First-principles data

V₄CH₃ in #166
functional: r2SCAN
ρλ along the worst axis: 17.6 ×10⁻¹⁶ Ω m²
degree of spin polarization of the current: -13 %

Ba₂PdZn₃Sn₄ in #115
functional: r2SCAN
ρλ along the worst axis: 47.4 ×10⁻¹⁶ Ω m²

Mo8Mn in I4/mmm
functional: r2SCAN
ρλ along the worst axis: 16.9 ×10⁻¹⁶ Ω m²

Ag₆HgF₁₂ in #148
functional: r2SCAN
ρλ along the worst axis: 102 ×10⁻¹⁶ Ω m²
degree of spin polarization of the current: -100 %

ScHf₃Ge₄ in #6
functional: r2SCAN
ρλ along the worst axis: 32.3 ×10⁻¹⁶ Ω m²

BaZn₂Al₂ in #139
functional: r2SCAN
ρλ along the worst axis: 21.1 ×10⁻¹⁶ Ω m²

V₅Ru₃ in #65
functional: r2SCAN
ρλ along the worst axis: 14.3 ×10⁻¹⁶ Ω m²
degree of spin polarization of the current: 1 %

La2PdPtZn4 in Amm2
functional: r2SCAN
ρλ along the worst axis: 24.8 ×10⁻¹⁶ Ω m²